Computed values

r2SCAN meta-GGA run on tetragonal Ta4CoNi (space group #97) finished: density = 15.15 g/cm³, energy above competing phases = -3 meV/atom, cohesive energy = 7.09 eV/atom, states at Fermi level = 0.96 per eV per atom
DFT-LDA run on tetragonal BaAuSn3 (space group #107) finished: bulk modulus = 64 GPa
r2SCAN meta-GGA run on tetragonal CrNi6Cu(113) (space group #123) finished: work function = 4.69 eV
r2SCAN meta-GGA run on tetragonal La2Y2O (space group #123) finished: shear modulus = 32 GPa, Young's modulus = 79 GPa
r2SCAN meta-GGA run on cubic Bi2Mn2O7 (space group #227) finished: theoretical least direct gap = 1.21 eV
the study of adsorption in HSE06+D4 (starting from r2SCAN's structures) run on orthorhombic Sr3Bi2O(150) (space group #63) finished: adsorption energy of H by HSE06+D4 = -0.37 eV
r2SCAN meta-GGA run on PtBe7Sn8As16 (space group I-4) finished: volume = 22.6 Å³ per atom
r2SCAN+rVV10 run on rhombohedral silver tin diselenide (space group #166) finished: bulk modulus = 72 GPa
optB86b-vdW run on orthorhombic Sr3Ir (space group #62) finished: volume = 34.1 Å³ per atom
r2SCAN meta-GGA run on fluorite-type platinum dialuminide (space group #225) finished: shear modulus = 45 GPa, Young's modulus = 123 GPa
r2SCAN meta-GGA run on tetragonal TlCu15Zn8Ge8S32(111) (space group #81) (remark: may be polar) finished: surface energy = 0.45 J/m²
HSE06 hybrid DFT run on monoclinic La24Al7TiO48 (space group #8) (remark: the magnetic order is undecided) finished: largest atomic moment = 0.60 μB, magnetisation = 0.01 T
r2SCAN+rVV10 run on monoclinic yttrium digermanate(101) (space group #11) finished: surface energy = 1.11 J/m²
r2SCAN meta-GGA run on hexagonal Sc3CuAl3Ge2(11-21) (space group #189) finished: surface energy = 1.28 J/m²
HSE06 hybrid DFT run on tetragonal ZrMoO4 (space group #141) finished: theoretical band gap = 3.20 eV
HSEsol run on monoclinic Ca7MgSc16Se32 (space group #12), non-spin-polarized finished: density = 4.31 g/cm³
r2SCAN meta-GGA run on cubic Nb6InAl (space group #200) finished: shear modulus = 37 GPa, Young's modulus = 104 GPa
r2SCAN meta-GGA run on tetragonal Ca3BN3 (space group #123) finished: density = 2.82 g/cm³, energy above competing phases = -53 meV/atom, cohesive energy = 5.10 eV/atom
a fit to the RPA's screening (on r2SCAN's bands) run on monoclinic Ag2Ga2Te3S (space group #5) finished: inverse range of the screening = 1.19 Å⁻¹
r2SCAN+rVV10 run on cubic Nd3Au3Bi4 (space group #220) finished: volume = 26.7 Å³ per atom
r2SCAN meta-GGA run on MnP-type PtGe (space group Pnma), (001) surface finished: surface energy = 1.10 J/m²
r2SCAN meta-GGA run on tetragonal Li3MnO3 (space group #136) finished: magnetic moment = 0.00 μB per atom
HSE06 hybrid DFT run on rhombohedral Tm4N3S (space group #166) finished: density = 10.33 g/cm³, energy above competing phases = 2 meV/atom
r2SCAN+rVV10 run on orthorhombic CuMgInTe3 (space group #20) finished: magnetic moment = 0.00 μB per atom
r2SCAN+rVV10 run on TaS5 (space group P21/m), (001) surface finished: work function = 4.94 eV
HSE06 hybrid DFT run on orthorhombic CuScSnS3 (space group #36) finished: theoretical least direct gap = 2.14 eV, theoretical band gap with spin-orbit coupling = 1.90 eV
DD-r2SCANH with spin-orbit coupling run on orthorhombic K2ZnGe2O6 (space group #20) finished: excess of the least direct gap over the band gap by DD-r2SCANH = 0.00 eV
HSE06 hybrid DFT run on NiFe8Ga7Te8O48 (space group C2) (remark: the magnetic order is undecided) finished: largest atomic moment = 4.13 μB, magnetisation = 0.14 T, lead of parallel spins over the best other order = -20 meV per magnetic atom
r2SCAN meta-GGA run on hexagonal CuAuAl2O4(10-11) (space group #187) (remark: may be polar) finished: surface energy = 1.46 J/m²
r2SCAN meta-GGA run on monoclinic Ca4GeN4(11-2) (space group #14) finished: surface energy = 1.04 J/m²
r2SCAN meta-GGA run on orthorhombic Ca3GeO (space group #62) finished: density = 3.32 g/cm³, energy above competing phases = -21 meV/atom, cohesive energy = 4.34 eV/atom
DFT-LDA run on hexagonal BaPdZn(10-12) (space group #194) finished: surface energy = 0.69 J/m²